Calculated properties

Compound; System; Method; Remark; Result
CdTe (F-43m) with As replacing 6.25% of the Te atoms (9.0×10²⁰ cm⁻³); ordered doping with neutral centers, lattice parameters constrained to undoped r2SCAN+rVV10 values, excluding spin-orbit coupling; LAK on r²SCAN geometries; not checked against measurements; "ε_v − ε_F 0.171 eV; conduction band edge energy measured from the Fermi level 1.485 eV"
single Fe atom adsorbed at an A-type, square-microfaceted step of Rh(111); -; transition-state theory on PBEsol; the same calculation in r2SCAN+rVV10 missed its lab check on barriers; "hopping rate per path along the step edge, at its foot, at 25 °C 94 s⁻¹; hopping rate per path along the step edge, at its foot, at 100 °C 14000 s⁻¹; hopping rate per path along the step edge, at its foot, at 250 °C 4.1e+06 s⁻¹; hopping rate per path along the step edge, at its foot, at 400 °C 9.6e+07 s⁻¹"
bilayer of MoSiGeN4 (N-Ge-N-Mo-N-Si-N from the bottom) on WSi2N4 midway between AbBcBbA BaAcAaB and AbBcBbA CbBaBbC stacking; stacking listed bottom to top, anions in uppercase, layers strained to a common in-plane lattice constant; optB86b-vdW; not checked against measurements; "stacking energy relative to AbBcBbA BaAcAaB 30.37 meV per unit cell; interlayer distance between facing atomic planes 3.025 Å; electrostatic potential difference (vacuum above minus vacuum below) 567.4 mV"
RhCl(CO)₂ adsorbate on RhSi(011) in the MnP structure type (axis setting b < a < c), Si-terminated and precovered with 12.6 H atoms per nm²; cell cross-section 1.58 nm^2; optB88-vdW//rev-vdW-DF2; "the same calculation in rev-vdW-DF2 missed its lab check on clean surfaces; the layer rearranges into a higher form than its reference, and a lower one may exist; it may split as it lands"; "adsorption energy ΔE_ads (exothermic negative) -2.28 eV; change in adsorption energy relative to the clean surface (positive = weaker binding) 1.17 eV"
SiH₃N(C(CH₃)(NCH(CH₃)₂))(CH(CH₃)₂)* → iPr-amd* + SiH₃* on Co(0001); iPr-amd: N,N'-diisopropylacetamidinate; rev-vdW-DF2; "this method missed its lab check; a lower, chelated state may have been missed; the path may rise further; it probably has a faster way to split; only an estimate, as no saddle converged; further bonds break past the saddle"; forward activation barrier from the adsorbed reactant 0.31 eV
an antiparallel bilayer of MgCl2 on GaS in AbbA CbA stacking; sites lettered from the bottom, anions in capitals, strained to a common lattice; DFT (LDA); not checked against measurements; "valence band maximum with respect to the top-surface vacuum level -6.238 eV; conduction band edge E_c relative to the vacuum level on the upper side -3.868 eV"
(101̄4) MgCl₂; reaction Mg* + 2 Cl* + CH3COOH(g) → Mg vacancy + MgCl(CH3COO)(g) + HCl(g) at a top Mg atom (originally bonded to 5 Cl), 1.56 nm^2 surface supercell; rev-vdW-DF2//r²SCAN+rVV10; r2SCAN+rVV10 missed its lab check on which materials etch; overall reaction energy, normalised to the number of atoms removed 2.80 eV
originally bare rutile-type GeO₂(110) slab with 1.9 O nm⁻² removed and 2 Cl added in place of each; 1.07 nm^2 surface supercell; HSE06//r²SCAN+rVV10; sensitive to the slab's thickness; "E_HOMO of the slab's top half (vs. vacuum level) -8.71 eV; conduction band minimum of the slab's upper half relative to vacuum -4.99 eV"
gaseous GaMe(NHtBu); name: (tert-butylamido)(methyl)gallium; binary-encounter-Bethe (BEB) theory on G0W0 levels//ωB97X-D3(BJ); not checked against measurements; "8 eV total electron ionisation (EI) cross-section 0.0988 Å²; 10 eV total electron ionisation (EI) cross-section 0.618 Å²; 12 eV total electron ionisation (EI) cross-section 1.36 Å²; 15 eV total electron ionisation (EI) cross-section 3.50 Å²; 20 eV total electron ionisation (EI) cross-section 8.28 Å²; 30 eV total electron ionisation (EI) cross-section 14.9 Å²"
monoclinic HfO₂; Ta_Hf-Y_Hf, lowest-energy configuration for each charge state; DFT (r2SCAN); not checked against measurements; "algebraically smallest eigenvalue of P_ij, the elastic dipole tensor, in the 0 charge state (positive if the crystal expands) 2.4 eV; middle principal value of the elastic dipole tensor P_ij at q = 0 (positive = expands the crystal) 4.2 eV; largest principal value of the elastic dipole tensor in charge state 0 (positive for lattice expansion) 7.6 eV"
fcc Cu Σ27(115)[11̄0] symmetric tilt grain boundary with a solute Zr atom; solute on the Cu site 2.0 Å away from the interface plane, boundary area of 1.00 nm² per solute atom; DFT (r2SCAN); this method missed its lab check; ΔE_seg (bulk Cu substitutional reference, negative = exothermic segregation) -0.28 eV
gaseous SiH2I2; name: diiodosilane; G0W0@ωB97X-D3(BJ)//ωB97X-D3(BJ); -; E_B of occupied level 7 (numbered from the HOMO, degenerate levels grouped) 17.7 eV
bilayer of GaSe-type GaInSe2 (Se-Ga-In-Se from the bottom) sliding from AbbA BccB to AbbA CaaC stacking; stacking order: bottom → top, anions: uppercase; r²SCAN+rVV10; not checked against measurements; "magnitude of the electrostatic potential step across a lone GaSe-type GaInSe2 layer on this lattice 0.255 V; change in the vacuum-to-vacuum electric potential difference, top minus bottom 21.6 mV; switchable 2D polarization (half the absolute change in out-of-plane dipole moment per unit area) 0.095 pC/m; interlayer binding energy (in AbbA BccB stacking) 14.91 meV/Å²; sliding barrier (out of AbbA BccB stacking) 17.35 meV per unit cell; sliding barrier per area (out of AbbA BccB stacking) 1.336 meV/Å²"
amorphous Si₂N₂O surface bearing 1.7 NH₂ groups, 3.4 OH groups and 3.4 NH groups per square nanometer; etch step (*NH)2(*O)SiF + HCl(g) → (*NH)(*O)SiClF + *NH2 (HCl breaking the Si-N back bond), site: Si, initial bonds (Å): F 1.59, O 1.64, N 1.69, N 1.71, bond broken: 1.71 Å, cell area: 1.18 nm²; transition-state theory on RPBE//r²SCAN+rVV10; "r2SCAN+rVV10 missed its lab check on barriers; a higher saddle may lie on the way; its edge-sharing tetrahedra may be unusually reactive; one patch of a glass that a learned potential made; one site of one small amorphous model; the saddle covers only a later part of the step; the surface is metastable, as it has a lower form"; "log10 of the reaction rate per free site in s⁻¹ from the gas phase at 1 Torr and 250 °C -5.4; log10 of the reaction rate per free site in s⁻¹ from the gas phase at 1 Torr and 600 °C -2.5"
first intermediate in the aqueous cleavage of the Si-O bond of SiF3-OAl(OH)2(H2O) (a cluster model of a silicate of Al) by OH⁻; "3 further explicit waters, etchant at 1 mol/L, associative path; at this point: adduct"; B3LYP-D4/C-PCM; -; Si–O(leaving group) distance 1.591 Å
H/Ge(110) at a coverage of one H on every top-layer Ge atom; etch step (*Ge)(*GeH)2GeF + H2O(g) → (*GeH)2GeF(OH) + *GeH (H2O breaking the Ge-Ge back bond), supercell cross-section 1.36 nm²; r²SCAN+rVV10; this method missed its lab check on barriers; "activation barrier relative to the adsorbed reactants 1.41 eV; energy of the transition state with respect to the infinitely separated reactants 1.10 eV; ΔE‡_rev 0.82 eV"